Simulation summary

Q: What does DFT (PBEsol) give for a (101) film of CoAu5 (about 11 Å thick ({331} on the underlying cubic axes), with Ni for the outermost Au)?
A: The mean density of states in a window of roughly ±0.2 eV centred on E_F is 1.050 states/eV per atom, the spin polarisation near the Fermi level is -57.87 % and the highest spin moment of any atom is 1.916 μB.